DFT results

hydroxylated anatase TiO₂(001) with 4.7 terminal OH/nm², etch step *Ti + *OH + HBr(g) → *Ti-Br + H2O(g) (HBr turning OH into H2O), 1.28 nm² cell
functional: r2SCAN+rVV10
remark: not checked against measurements; a barrierless path may exist; a higher saddle may lie on the way; the saddle covers only a later part of the step
activation barrier from the start of the path: 0.30 eV
energy of the TS referenced to the separated reactants: -0.32 eV

amorphous multicomponent oxide with In, Ga and Zn cations in a mole ratio of 3:1:2, O atom (bonded to 2 In and 1 Ga at 1.83 to 2.15 Å), defect-free, quenched sample 4
functional: HSE06 on r2SCAN geometries
remark: such values missed their lab check; a learned potential made the glass
¹⁷O C_Q: 5.80 MHz

fourth transition state in the aqueous cleavage of the Si-O bond of Si(OH)3-OSiH3 (a cluster model of SiO2) by water (helped by H3PO4), 3 further explicit waters, etchant at 1 mol/L, associative path; at this point: Si-O breaks
functional: ωB97M-V/SMD//B3LYP-D4
bond order (Wiberg) of the Si–O linkage to the departing fragment: 0.21
IAO charge on the central Si atom: 1.90 e
partial charge on the leaving oxygen from intrinsic atomic orbital analysis: -0.86 e

a-InGaZnO₄ (6.9 OH/nm²), F atom (bonded to W; accepting an H bond from O; one of 4 alike) of intact adsorbed WF6, coverage 0.86 per nm²
functional: r2SCAN+rVV10
remark: one small patch, and a learned potential made the glass; the surface is metastable, as it has a lower form; a bond of the surface opens
length of the F–W bond: 1.92 angstrom
H···A hydrogen-bond length (accepted from O): 2.15 angstrom
Δz above the uppermost heavy atom of the adsorbate-free surface: 0.9 angstrom

elementary step PH₃* → PH₂* + H* at the Al/Co-terminated (110) surface of CoAl
functional: harmonic transition-state theory on r2SCAN+rVV10//rev-vdW-DF2
remark: the same calculation in rev-vdW-DF2 missed its lab check on barriers; the saddle is mainly another motion than the bond's breaking; the slab's lower magnetic state isn't used
log10 of the rate constant of the forward reaction in s⁻¹ at 200 °C: 11.5
log10 of the rate constant of the forward reaction in s⁻¹ at 300 °C: 11.5
log10 of the rate constant of the forward reaction in s⁻¹ at 400 °C: 11.6
log10 of the site-normalized backward rate constant in s⁻¹ at unit coverages, 300 °C: 1.0
log10 of the reactive sticking probability at 300 °C: 0.0

amorphous Al2O3 with 7.2 OH per nm², reaction O-H* + Hf(NMe2)4 → O-Hf(NMe2)3* + HNMe2 (Hf(NMe2)4 = tetrakis(dimethylamido)hafnium) at a full inhibitor layer of acetic acid (bound by AcOH + OH* → C2H3O2* + H2O; 5.4 per nm²), less one molecule per cell,, 1.11 nm² cell, gas at 10 Pa
functional: transition-state theory on HSE06-D3(BJ)//r2SCAN+rVV10
remark: not checked against measurements; from a constrained structure, not a true saddle; one patch of a glass that a learned potential made; the reference layer relaxed to a lower form; the slab has a lower form; with estimated vibrations
log10(net TOF / s⁻¹) at 150 °C, without competing reactions: -22.1
log10(net TOF / s⁻¹) at 250 °C, without competing reactions: -19.0
log10(net TOF / s⁻¹) at 350 °C, without competing reactions: -16.9

the first transition state in the aqueous cleavage of the Si-O bond of Si(OSiH3)2(NH2)-OSiH3 (a cluster model of silicon oxynitride) by OH⁻, 3 further explicit waters, etchant at 1 mol/L, associative path; at this point: Si-O forms
functional: ωB97M-V/SMD//B3LYP-D4
bond order (Wiberg) of the Si–O linkage to the departing fragment: 0.70
IAO charge on the central Si atom: 1.85 e
partial charge on the leaving oxygen from intrinsic atomic orbital analysis: -1.01 e
WBI of the forming Si–O bond: 0.16

Ir/N/Ir sandwich with fcc (111) leads and an N coverage of 12.1 atoms/nm², listed from the bottom up, close-packed rows parallel, the two leads aligned
functional: r2SCAN
remark: this method missed its lab check; an idealized interface
separation energy per unit area at the weakest plane: 2.15 J/m2